According to ωB97M-V/SMD//B3LYP-D4, the Sn-O bond-breaking step in wet etching of a tin-oxo resist by aqueous HBr (cluster model Sn(CH3)(OH)2-OSn(OH)2CH3) (reactants plus 3 explicit H2O, preformed etchant complex conc. 1 M, incoming group attaches to the metal first) (remark: this method missed its lab check; the change with temperature is unreliable; the metal has fewer neighbors than in many solids, so may react far more easily than its film; the metal may hold too few waters; ωB97M-V's barriers on metals are below measured ones; forms with a further bridge, which can be much lower, were left out) has a Gibbs energy barrier at 80 °C (largest rise from the reactants or any minimum reached first) of 22.4 kJ/mol and a log10 of the Eyring rate per bond in s⁻¹ (80 °C, 1 mol/L of preassociated etchant) of 9.6.
At the ωB97M-V/SMD//B3LYP-D4 level, the Sn-O bond-breaking step in wet etching of a tin-oxo resist by aqueous HCl (cluster model Sn(OH)3-OSn(OH)2CH3) (reactants plus 3 explicit H2O, preformed etchant complex conc. 1 M, incoming group attaches to the metal first) (remark: this method missed its lab check; the change with temperature is unreliable; the metal has fewer neighbors than in many solids, so may react far more easily than its film; the metal may hold too few waters; ωB97M-V's barriers on metals are below measured ones; forms with a further bridge, which can be much lower, were left out) shows a Gibbs energy barrier at 80 °C (largest rise from the reactants or any minimum reached first) of 37.2 kJ/mol and a log10 of the Eyring rate per bond in s⁻¹ (80 °C, 1 mol/L of preassociated etchant) of 7.4.
According to ωB97M-V/SMD//B3LYP-D4, the aqueous cleavage of the Al-P bond of Al(OH)2(H2O)-PH2 (a cluster model of AlP) by HF (3 further explicit waters, etchant at 1 mol/L, a path on which the metal first binds the new group) (remark: this method missed its lab check; the change with temperature is unreliable; the metal has fewer neighbors than in many solids, so may react far more easily than its film; the metal may hold too few waters; ωB97M-V's barriers on metals are below measured ones) has a Gibbs energy barrier at 80 °C (largest rise from the reactants or any minimum reached first) of 46.9 kJ/mol and a log10 of the Eyring rate per bond in s⁻¹ (80 °C, 1 mol/L of etchant) of 5.9.
According to ωB97M-V/SMD//B3LYP-D4, Ge–Si bond oxidation by aqueous H2O2/HF in the Ge(SiH3)3-SiH3 cluster model of SiGe (stepwise oxidation mechanism, with 3 additional explicit waters, etchant as a preformed complex at 1 M) (remark: this method missed its lab check; the change with temperature is unreliable; ωB97M-V's barriers for Ge and SiGe are far above those from measured etch rates) has a Gibbs energy barrier at 80 °C (largest rise from the reactants or any minimum reached first) of 128.6 kJ/mol and a log10 of the Eyring rate per bond in s⁻¹ (80 °C, 1 mol/L of preassociated etchant) of -6.2.
According to ωB97M-V/SMD//B3LYP-D4, B–N bond breaking in the BN model cluster B(NH2)2–NHB(NH2)2 by F⁻ in water (1 M etchant, 3 more waters treated explicitly, associative channel) (remark: this method missed its lab check; the change with temperature is unreliable) has a Gibbs energy barrier at 80 °C (largest rise from the reactants or any minimum reached first) of 131.8 kJ/mol and a log10 of the Eyring rate per bond in s⁻¹ (80 °C, 1 mol/L of etchant) of -6.6.
According to ωB97M-V/SMD//B3LYP-D4, the aqueous cleavage of the Si-N bond of Si(OSiH3)(NH2)2-NHSiH3 (a cluster model of silicon oxynitride) by HO2⁻ (keeping its O-O bond) (1 M etchant, 3 more waters treated explicitly, associative channel) (remark: this method missed its lab check; the change with temperature is unreliable; ωB97M-V's Si-N barriers are far below those from measured etch rates) has a Gibbs energy barrier at 80 °C (largest rise from the reactants or any minimum reached first) of 57.2 kJ/mol and a log10 of the Eyring rate per bond in s⁻¹ (80 °C, 1 mol/L of etchant) of 4.4.
According to ωB97M-V/SMD//B3LYP-D4, the aqueous oxidation of the Si-H bond of SiH(SiH3)2-H (a cluster model of silicon) by HO2⁻ (6 further explicit waters, etchant at 1 mol/L, multistep oxidation) (remark: this method missed its lab check; the change with temperature is unreliable) has a Gibbs energy barrier at 80 °C (largest rise from the reactants or any minimum reached first) of 96.3 kJ/mol and a log10 of the Eyring rate per bond in s⁻¹ (80 °C, 1 mol/L of etchant) of -1.4.
According to ωB97M-V/SMD//B3LYP-D4, the Br2-induced oxidation in water of the Al–P linkage in an Al(OH)2(H2O)–PH2 cluster representing AlP (1 M etchant, +3 explicit H2O, multi-step oxidation) (remark: this method missed its lab check; the change with temperature is unreliable; rough, as its top isn't a saddle; the metal has fewer neighbors than in many solids, so may react far more easily than its film; the metal may hold too few waters; ωB97M-V's barriers on metals are below measured ones) has a Gibbs energy barrier at 80 °C (largest rise from the reactants or any minimum reached first) of 16.0 kJ/mol and a log10 of the Eyring rate per bond in s⁻¹ (80 °C, 1 mol/L of etchant) of 10.5.
At the ωB97M-V/SMD//B3LYP-D4 level, the aqueous cleavage of the Ge-Si bond of GeH(SiH3)2-SiH3 (a cluster model of SiGe) by NH2O⁻ (3 further explicit waters, etchant at 1 mol/L, direct path with no adduct) (remark: this method missed its lab check; the change with temperature is unreliable; ωB97M-V's barriers for Ge and SiGe are far above those from measured etch rates) shows a Gibbs energy barrier at 80 °C (largest rise from the reactants or any minimum reached first) of 141.8 kJ/mol and a log10 of the Eyring rate per bond in s⁻¹ (80 °C, 1 mol/L of etchant) of -8.1.
According to ωB97M-V/SMD//B3LYP-D4, the aqueous Si(GeH3)(OH)2-GeH3 + HF reaction (Si–Ge cleavage, SiGe cluster model) (no extra explicit waters, [etchant] = 1 mol/L, direct path with no adduct formed) (remark: this method missed its lab check; the change with temperature is unreliable; ωB97M-V's barriers for Ge and SiGe are far above those from measured etch rates) has a Gibbs energy barrier at 80 °C (largest rise from the reactants or any minimum reached first) of 162.8 kJ/mol and a log10 of the Eyring rate per bond in s⁻¹ (80 °C, 1 mol/L of etchant) of -11.2.
According to ωB97M-V/SMD//B3LYP-D4, the aqueous cleavage of the Si-O bond of Si(OH)3-OB(OH)3⁻ (a cluster model of borosilicate glass) by HF with H3PO4 (3 more waters included explicitly, 1 mol dm⁻³ etchant with its components already associated, proceeds associatively) (remark: this method missed its lab check; the change with temperature is unreliable) has a Gibbs energy barrier at 80 °C (largest rise from the reactants or any minimum reached first) of 55.0 kJ/mol, a log10 of the Eyring rate per bond in s⁻¹ (80 °C, 1 mol/L of preassociated etchant) of 4.7, a Gibbs energy barrier at 160 °C (largest rise from the reactants or any minimum reached first) of 56.7 kJ/mol and a log10 of the Eyring rate per bond in s⁻¹ (160 °C, 1 mol/L of preassociated etchant) of 6.1.
At the ωB97M-V/SMD//B3LYP-D4 level, Zr–N bond cleavage in Zr(OH)3-NHZr(OH)3 (a cluster model of an oxidized zirconium nitride surface) by OH⁻ in aqueous solution (3 more waters included explicitly, 1 mol dm⁻³ etchant, proceeds by hydrolysis) (remark: this method missed its lab check; the change with temperature is unreliable; the metal has fewer neighbors than in many solids, so may react far more easily than its film; the metal may hold too few waters; ωB97M-V's barriers on metals are below measured ones; forms with a further bridge, which can be much lower, were left out) shows a Gibbs energy barrier at 80 °C (largest rise from the reactants or any minimum reached first) of 59.4 kJ/mol and a log10 of the Eyring rate per bond in s⁻¹ (80 °C, 1 mol/L of etchant) of 4.1.
At the ωB97M-V/SMD//B3LYP-D4 level, the aqueous cleavage of the Si-N bond of Si(NHSiH3)(NH2)2-NH2 (a cluster model of silicon nitride) by acid hydrolysis with H3O⁺ (3 further explicit waters, etchant at 1 mol/L, associative path) (remark: this method missed its lab check; the change with temperature is unreliable; ωB97M-V's Si-N barriers are far below those from measured etch rates) shows a Gibbs energy barrier at 80 °C (largest rise from the reactants or any minimum reached first, even off the path) of 28.3 kJ/mol, a log10 of the Eyring rate per bond in s⁻¹ (80 °C, 1 mol/L of etchant) of 8.7 and a Gibbs energy barrier at 160 °C (largest rise from the reactants or any minimum reached first, even off the path) of 34.4 kJ/mol.
At the ωB97M-V/SMD//B3LYP-D4 level, the aqueous cleavage of the Ge-Ge bond of GeH3-GeH3 (a cluster model of germanium) by HF2⁻ with NH4⁺ (3 further explicit waters, etchant at 1 mol/L, its parts already together, direct path with no adduct) (remark: this method missed its lab check; the change with temperature is unreliable; ωB97M-V's barriers for Ge and SiGe are far above those from measured etch rates) shows a Gibbs energy barrier at 80 °C (largest rise from the reactants or any minimum reached first) of 153.8 kJ/mol and a log10 of the Eyring rate per bond in s⁻¹ (80 °C, 1 mol/L of preassociated etchant) of -9.9.
At the ωB97M-V/SMD//B3LYP-D4 level, acid hydrolysis of the Sc–O bond in the Sc2O3 cluster model ScF2(H2O)-OSc(OH)2(H2O) by aqueous H3O⁺ (3 more waters included explicitly, 1 mol dm⁻³ etchant, proceeds by hydrolysis) (remark: this method missed its lab check; the change with temperature is unreliable; the metal has fewer neighbors than in many solids, so may react far more easily than its film; the metal may hold too few waters; ωB97M-V's barriers on metals are below measured ones; forms with a further bridge, which can be much lower, were left out) shows a Gibbs energy barrier at 80 °C (largest rise from the reactants or any minimum reached first) of 51.1 kJ/mol, a log10 of the Eyring rate per bond in s⁻¹ (80 °C, 1 mol/L of etchant) of 5.3, a Gibbs energy barrier at 160 °C (largest rise from the reactants or any minimum reached first) of 52.3 kJ/mol and a log10 of the Eyring rate per bond in s⁻¹ (160 °C, 1 mol/L of etchant) of 6.6.
At the ωB97M-V/SMD//B3LYP-D4 level, the aqueous cleavage of the Si-H bond of SiH(GeH3)2-H (a cluster model of SiGe) by water (helped by NH3) (3 further explicit waters, etchant at 1 mol/L, associative path) (remark: this method missed its lab check; the change with temperature is unreliable; rough, as its top isn't a saddle) shows a Gibbs energy barrier at 80 °C (largest rise from the reactants or any minimum reached first) of 113.7 kJ/mol and a log10 of the Eyring rate per bond in s⁻¹ (80 °C, 1 mol/L of etchant) of -4.0.